{"compound": "monoclinic ordered In0.6Ga0.4As0.8Sb0.2", "space_group": "Cm", "system": "(010) slab, film thickness 4.2 Å", "method": "DFT-PBEsol", "electron affinity [eV]": 3.7}
{"compound": "SiO2", "space_group": "P21/c", "system": "(001) surface, 12.3 Å film", "method": "optB86b-vdW", "electron affinity [eV]": 2.8, "experiment": "SiO2 (amorphous): electron affinity = 0.9 eV (298 K)"}
{"compound": "tetragonal zirconium platinum silicide (Zr2PtSi2)", "space_group": "P4/mbm", "system": "(100) slab, film thickness 6.3 Å", "method": "r²SCAN+SOC", "electron affinity [eV]": 3.7}
{"compound": "Mg3Sn5O8", "space_group": "Cmm2", "system": "sheet, 2 layers", "method": "r²SCAN+D3(BJ)", "remark": "doubtful", "electron affinity [eV]": 3.4}
{"compound": "monoclinic strontium metavanadate", "space_group": "C2/c", "system": "(001) slab, film thickness 5.6 Å", "method": "DFT-HSE06", "electron affinity [eV]": 4.9}
{"compound": "orthorhombic strontium zirconium selenide", "space_group": "Pnma", "system": "(010) slab, film thickness 3.9 Å", "method": "vdW-DF-cx", "electron affinity [eV]": 4.4}
{"compound": "Ba2CaB2S6", "space_group": "C2/m", "system": "(100) surface, 9.9 Å film", "method": "MS2", "electron affinity [eV]": 1.9}
{"compound": "orthorhombic gold gallium telluride (AuGaTe2)", "space_group": "Ibam", "system": "2D slab, layer count 1", "method": "rev-vdW-DF2", "electron affinity [eV]": 4.3}
{"compound": "rutile magnesium difluoride", "system": "(110) slab, film thickness 9.8 Å", "method": "AM05", "electron affinity [eV]": 2.7}
{"compound": "scandium oxyiodide", "system": "iodine-site bromine (BrI) (2-fold site) in a sheet, with 12.5% bromine", "method": "optB88-vdW", "remark": "doubtful", "electron affinity [eV]": 4.1}
{"compound": "monoclinic AgCuGeSe3", "space_group": "Cc", "system": "(010) slab, film thickness 6.0 Å", "method": "DFT-HSE06", "electron affinity [eV]": 5.4}
{"compound": "cubic francium astatide", "space_group": "Pm-3m", "system": "(110) slab, film thickness 6.6 Å", "method": "DFT-r2SCAN", "electron affinity [eV]": 1.7}